DFT results

Formula & Space group & Case & Method & Result \\
\hline
Gd2CuO4 & I4/mmm & -0.5% uniaxial strain along [110] & MACE-MPA-0 (machine-learned potential) & energy difference ΔE with respect to the unstrained lattice 0.281 meV per atom; uniaxial tensile stress (negative in compression) -1.388 GPa \\
Co2PtNi2 & R-3m & +1.6% biaxial strain in the (0001) plane, other dimensions held & PET-OMat-S (machine-learned potential) & energy difference ΔE with respect to the unstrained lattice 9.343 meV per atom; average in-plane stress (tensile positive) 7.470 GPa \\
pyrochlore La$_{2}$Ti$_{2}$O$_{7}$ & - & uniaxially strained by +3% along [110] & DFT (PBE) & energy difference ΔE with respect to the unstrained lattice 7.453 meV per atom; uniaxial tensile stress (negative in compression) 6.088 GPa \\
hexagonal Ge1 Re1 Ti1 & P$\bar{6}$2m, no. 189 & uniaxially strained by +2% along [11$\bar{2}$0] & DFT (PBE) & energy difference ΔE with respect to the unstrained lattice 4.499 meV per atom; uniaxial tensile stress (negative in compression) 4.718 GPa \\
berlinite-type GaPO$_{4}$ & - & +3.6% biaxial (0001) strain at constant perpendicular cell length & DFT-LDA & energy difference ΔE with respect to the unstrained lattice 6.239 meV per atom; average in-plane stress (tensile positive) 2.577 GPa \\
Mo2 S1 Se3 & - & 2D slab, +2% in-plane uniaxial strain perpendicular to the shortest lattice vector & GFN1-xTB (tight binding) & energy difference ΔE with respect to the unstrained lattice 2.888 meV per atom; uniaxial membrane stress (negative in compression) 1.405 N/m \\
wurtzite ZnO & P63mc & -0.75% biaxial strain in the (0001) plane & PW91 & energy difference ΔE with respect to the unstrained lattice 1.358 meV per atom; average in-plane stress (tensile positive) -1.469 GPa \\
trigonal Mo2 S1 Se2 Te1 & P3m1, no. 156 & +1.6% biaxial (0001) strain at constant perpendicular cell length & PBE+D3(BJ) & energy difference ΔE with respect to the unstrained lattice 6.579 meV per atom; average in-plane stress (tensile positive) 3.338 GPa \\
tetragonal Ge1 Hf1 O8 Zr2 & I$\bar{4}$, no. 82 & biaxially strained by -1% in the (001) plane & DFT (PBEsol) & energy difference ΔE with respect to the unstrained lattice 3.672 meV per atom; average in-plane stress (tensile positive) -5.215 GPa \\
HfZrTiGeO8 & I-4 & -1.5% uniaxial strain along [001] & PET-MAD-S 1.6 (machine-learned potential) & energy difference ΔE with respect to the unstrained lattice 2.073 meV per atom; uniaxial tensile stress (negative in compression) -4.380 GPa \\
monoclinic Mo2 Nb2 W1 & C2/m, no. 12 & uniaxially strained by +2.4% along [010] & PET-MAD-S 1.6 (machine-learned potential) & energy difference ΔE with respect to the unstrained lattice 5.476 meV per atom; uniaxial tensile stress (negative in compression) 4.447 GPa \\
orthorhombic Al1 Cl1 O1 & Pmmn, no. 59 & uniaxially strained by +1% along [100] & PBE+D3(BJ) & energy difference ΔE with respect to the unstrained lattice 0.762 meV per atom; uniaxial tensile stress (negative in compression) 1.753 GPa \\
monoclinic Mo2 Ta1 W5 & Pm, no. 6 & biaxially strained by +1% in the (010) plane & EAM (force field) & energy difference ΔE with respect to the unstrained lattice 4.794 meV per atom; average in-plane stress (tensile positive) 4.694 GPa \\
orthorhombic Nb1 O4 Ru1 & Cmmm, no. 65 & biaxially strained by -1.2% in the (001) plane & MACE-MPA-0 (machine-learned potential) & energy difference ΔE with respect to the unstrained lattice 2.535 meV per atom; average in-plane stress (tensile positive) -2.944 GPa \\
4H-SiC & P63mc & +1.5% biaxial strain in the (0001) plane & revPBE & energy difference ΔE with respect to the unstrained lattice 7.570 meV per atom; average in-plane stress (tensile positive) 7.975 GPa \\
Ga1 S1 & - & 2D slab, biaxially strained in plane by +1.2% & PET-OMat-S (machine-learned potential) & energy difference ΔE with respect to the unstrained lattice 2.428 meV per atom; average in-plane stress σ$_{2D}$ (+ tensile, − compressive) 1.106 N/m \\
trigonal Mo1 S3 Se1 W1 & P3m1, no. 156 & biaxially strained by +1.6% in the (0001) plane & GFN1-xTB (tight binding) & energy difference ΔE with respect to the unstrained lattice 5.532 meV per atom; average in-plane stress (tensile positive) 3.031 GPa \\
orthorhombic As1 Ga1 In2 P2 & Imm2, no. 44 & biaxially strained by +1.5% in the (001) plane & PET-MAD-S 1.6+D3(BJ) (machine-learned potential) & energy difference ΔE with respect to the unstrained lattice 3.007 meV per atom; average in-plane stress (tensile positive) 1.296 GPa \\
Y2Sc5InN8 & Cmmm & +1.5% shear strain between [010] and [001] & PET-OMat-S (machine-learned potential) & energy difference ΔE with respect to the unstrained lattice 1.136 meV per atom; τ$_{shear}$ 1.921 GPa \\
SiO2 & C2 & +1% biaxial strain in the (001) plane & non-SCC DFTB (tight binding) & energy difference ΔE with respect to the unstrained lattice 1.261 meV per atom; average in-plane stress (tensile positive) 1.237 GPa \\
BaCaF4 & R-3m & +0.75% biaxial strain in the (11-20) plane & DFT (PBEsol) & energy difference ΔE with respect to the unstrained lattice 0.481 meV per atom; average in-plane stress (tensile positive) 0.625 GPa \\
cubic Br1 Rb1 & Pm$\bar{3}$m, no. 221 & sheared by +4.5% between the [001] and [110] axes & r2SCAN meta-GGA & energy difference ΔE with respect to the unstrained lattice 1.721 meV per atom; τ$_{shear}$ 0.351 GPa \\
tetragonal O8 Sc1 Si2 Ta1 & I$\bar{4}$m2, no. 119 & uniaxially strained by +2% along [001] & MACE-MPA-0+D3(BJ) (machine-learned potential) & energy difference ΔE with respect to the unstrained lattice 4.852 meV per atom; uniaxial tensile stress (negative in compression) 7.235 GPa \\
cubic C1 Nd1 Rh3 & Pm$\bar{3}$m, no. 221 & +1.5% biaxial (001) strain at constant perpendicular cell length & PET-OMat-S (machine-learned potential) & energy difference ΔE with respect to the unstrained lattice 8.198 meV per atom; average in-plane stress (tensile positive) 5.456 GPa \\
hexagonal Ag3 Cd1 & P6$_{3}$/mmc, no. 194 & uniaxially strained by +1.5% along [0001] & MACE-MPA-0 (machine-learned potential) & energy difference ΔE with respect to the unstrained lattice 1.196 meV per atom; uniaxial tensile stress (negative in compression) 1.359 GPa \\
SiGe & P21/m & -1% biaxial strain in the (001) plane & DFT (PBEsol) & energy difference ΔE with respect to the unstrained lattice 2.486 meV per atom; average in-plane stress (tensile positive) -1.892 GPa \\
hexagonal Mo2 N3 Nb1 & P$\bar{6}$m2, no. 187 & biaxially strained by +1% in the (10$\bar{1}$0) plane & PET-OMat-S (machine-learned potential) & energy difference ΔE with respect to the unstrained lattice 4.532 meV per atom; average in-plane stress (tensile positive) 6.722 GPa \\
tetragonal Ba2 O6 Ti1 Zr1 & P4/mmm, no. 123 & biaxially strained by -0.8% in the (100) plane & rigid-ion Morse (force field) & energy difference ΔE with respect to the unstrained lattice 1.955 meV per atom; average in-plane stress (tensile positive) -2.877 GPa \\
orthorhombic Ga & Cmce, no. 64 & uniaxially strained by -1% along [010] & PET-OMat-S (machine-learned potential) & energy difference ΔE with respect to the unstrained lattice 0.499 meV per atom; uniaxial tensile stress (negative in compression) -0.760 GPa \\
ZrSi2O6 & C222 & +2.4% biaxial strain in the (001) plane & DFT (PBEsol) & energy difference ΔE with respect to the unstrained lattice 5.842 meV per atom; average in-plane stress (tensile positive) 2.335 GPa \\
tetragonal K1 Li1 Te1 & P4/nmm, no. 129 & biaxially strained by +3% in the (001) plane & DFT (PBEsol) & energy difference ΔE with respect to the unstrained lattice 5.483 meV per atom; average in-plane stress (tensile positive) 1.008 GPa \\
MoCrSi2 & P21 & -0.8% biaxial strain in the (001) plane & MACE-MPA-0 (machine-learned potential) & energy difference ΔE with respect to the unstrained lattice 1.999 meV per atom; average in-plane stress (tensile positive) -2.915 GPa \\